[ωB97M-V/SMD//B3LYP-D4] In–P bond scission in In(OH)₂(H₂O)-PH₂, a molecular model of InP, via acidic hydrolysis with H₃O⁺ in water, 1 M etchant, +6 explicit H2O, hydrolytic cleavage (remark: this method missed its lab check; the metal has fewer neighbors than in many solids, so may react far more easily than its film; the metal may hold too few waters; ωB97M-V's barriers on metals are below measured ones): ΔG‡ at 25 °C (maximum rise in G from the reactants or any prior minimum) = 88.0 kJ/mol, decadic logarithm of the Eyring–Polanyi rate per bond in s⁻¹ at 25 °C with etchant at 1 mol dm⁻³ = -2.6
[LC-ωPBE-D3(BJ)/SMD//B3LYP-D4] hydrolysis of the Si–Cl bond in Si(SiH₃)₃–Cl (a cluster model of halogen-etched silicon) in aqueous solution, etchant at 1 mol/L, no additional explicit waters, direct adduct-free path (remark: this method missed its lab check): ΔG‡ at 25 °C (maximum rise in G from the reactants or any prior minimum) = 113.4 kJ/mol, log10 of the per-bond transition state theory rate in s⁻¹ at 25 °C in pure H2O = -7.1